Calculated properties

[rev-vdW-DF2] SiH3SiH2 adsorbed on (112)-oriented, Si-terminated tetragonal WSi2 after prior adsorption of 14.5 F atoms/nm², 1.24 nm² cell (remark: the surface itself rearranges; the layer rearranges into a higher form than its reference, and a lower one may exist; the layer has a lower arrangement that the search missed; may include a further rebuilding of the surface): net Bader charge on the adsorbate = 0.33 e, work function change on adsorption = -0.32 eV, highest harmonic wavenumber of the adsorbate = 2201 cm-1